DFT-r2SCAN predicts that an O atom (neighbours Ga at 1.90 Å (which has 3 O), Ga at 1.94 Å (4 O), Zn at 2.12 Å (3 O), In at 2.27 Å (6 O); 2.58 Å from the defect) at an O vacancy holding two H (charge 0; as two H on metals; the missing O was bonded to 2 Ga and 1 Zn; nearest metals Ga at 1.7 Å, Ga at 1.9 Å, Zn at 2.0 Å, Zn at 3.8 Å and In at 3.9 Å) in amorphous InGaZnO4 (remark: such values missed their lab check; a learned potential made the glass) has an oxygen-17 quadrupolar coupling C_Q of 4.11 MHz and an EFG asymmetry parameter η of 0.82.